Calculated properties

With DD-r2SCANH, we obtain for NaLiBeF<sub>4</sub> (P6<sub>3</sub>) a theoretical E<sub>gap</sub> of 13.3 eV.
With PBE, we obtain for LaHfBO<sub>5</sub> (C2) a magnetic moment of 0.0 Bohr magnetons per atom.
Calculations on TaNi<sub>6</sub>Al (P-6m2) with r²SCAN yield a magnetic moment of 0.0 Bohr magnetons per atom.
Calculations on MgCoF<sub>6</sub> (R-3) with r2SCAN+U yield a volume per atom of 11 Å³/atom.
Calculations on CsMnScTe<sub>3</sub> (Cmcm) with r2SCAN+rVV10 yield a volumetric mass density of 5.03 g/cm3 and a cohesive energy E<sub>c</sub> of 3.88 eV atom⁻¹.
Calculations on Y4Pt7Al6 (Im-3m) with PBE yield a volumetric mass density of 10.10 g/cm3, a cohesive energy E<sub>c</sub> of 5.60 eV atom⁻¹ and a total density of states (TDOS) at E<sub>F</sub> of 0.47 per eV per atom.
Calculations on calcite-type AlBO<sub>3</sub> (gap: HSE06, wavelength: 589, thickness: 500) with r²SCAN yield a theoretical Kane energy at the minimum direct band gap of 0.20 eV.
Calculations on double perovskite WMnCa2O6 with r²SCAN yield a volumetric mass density of 5.77 g/cm3, a formation energy ΔE<sub>cp</sub> relative to the most competing phases of -14 meV atom⁻¹ and a cohesive energy E<sub>c</sub> of 6.03 eV atom⁻¹.